SnGeC [P3m1] was studied in rVV10, where its formation energy equals 1.1 eV/atom.
Within PET-MAD-S 1.6 (machine-learned potential), CuPt4Al5 [P4/m] (remark: doubtful: it relaxed to a cell whose proportions differ from the given one's by over 8%) is found to have a formation energy of -0.9 eV/atom.
Pt8Pd2ZnHg [I4/mmm] was studied in HSE06, where its formation energy equals -0.1 eV/atom.
TiNbN2 [Pmma] was studied in PET-OMat-S (machine-learned potential), where its formation energy equals -1.4 eV/atom.
Within MACE-MPA-0 (machine-learned potential), AuPdCuSn [I-4m2] is found to have a formation energy of -0.2 eV/atom.
Within rMS-RPBEl, Ti2Au4Ni2B [I4/mmm] (remark: doubtful: it includes the strain energy of another functional's geometry) is found to have a formation energy of -0.1 eV/atom.
Within LDA, Ba3P6N8O6 [P-3] (remark: doubtful: it includes the strain energy of another functional's geometry) is found to have a formation energy of -2.0 eV/atom.
In5Ga2Sb3As4 [R3m] was studied in vdW-DF3-opt2 (remark: doubtful: it includes the strain energy of another functional's geometry), where its formation energy equals -0.1 eV/atom.
Ba2CoGa [R3m] was studied in PET-OMat-S (machine-learned potential), where its formation energy equals -0.1 eV/atom.
Within MACE-MPA-0 (machine-learned potential), RhCu2Al [I4/mmm] is found to have a formation energy of -0.4 eV/atom.
Within LDA, AsSeCl [P63mc] is found to have a formation energy of -0.5 eV/atom.
Within OFR2, TaW4 [R-3m] is found to have a formation energy of -0.1 eV/atom.
Mg2GeSiSb4 [I-4] was studied in r²SCAN+D3(BJ)-ATM, where its formation energy equals -0.1 eV/atom.
HfTa2VC2 [Pm] was studied in PET-OMAD-S (machine-learned potential), where its formation energy equals -0.6 eV/atom.
Within r²SCAN, Cu4SnSb [R-3m] is found to have a formation energy of 0.2 eV/atom.
Within r²SCAN+SOC, InGaNAs [Pmn21] is found to have a formation energy of -0.2 eV/atom.
Within HSE06, Cs2SrF4 [I4/mmm] is found to have a formation energy of -3.3 eV/atom.
Mg3CdS4 [R-3m] was studied in LDA (remark: doubtful: it includes the strain energy of another functional's geometry), where its formation energy equals -1.3 eV/atom.
MnPdCuGe2 [I-4m2] was studied in LAK (remark: doubtful: it includes the strain energy of another functional's geometry), where its formation energy equals 0.0 eV/atom.
Within LDA, TiTaAl6 [C2/m] (remark: doubtful: it includes the strain energy of another functional's geometry) is found to have a formation energy of -0.4 eV/atom.
Within rev-vdW-DF2, Rb2GeClBr3 [Immm] is found to have a formation energy of -1.6 eV/atom.
Within GGA-PBEsol, RbSnAs [P3m1] is found to have a formation energy of -0.4 eV/atom.
Within r²SCAN, Cd2La2CuAgP4 [Cm] is found to have a formation energy of -0.8 eV/atom.
Within SG4, GaGeSb [R-3m] is found to have a formation energy of 0.0 eV/atom.
sulvanite Cu3NbTe4 [P-43m] was studied in r²SCAN, where its formation energy equals -0.4 eV/atom.
Ba2I3Br [P-4m2] was studied in rVV10, where its formation energy equals -2.2 eV/atom.
RbZnI3 [Cmc21] was studied in HSE06, where its formation energy equals -1.2 eV/atom.
MgNi2Al [P4/mmm] was studied in GGA-PBEsol, where its formation energy equals -0.4 eV/atom.
Cd3PbSe4 [R3m] was studied in GGA-PBEsol, where its formation energy equals -0.5 eV/atom.
MgGeN2 [R3m] was studied in rev-vdW-DF2, where its formation energy equals -0.5 eV/atom.
In2SbP [Cm] was studied in PET-MAD-S 1.6 (machine-learned potential), where its formation energy equals -0.2 eV/atom.
Within PBEsol+D3, CdZn2SeTe2 [P3m1] is found to have a formation energy of -0.4 eV/atom.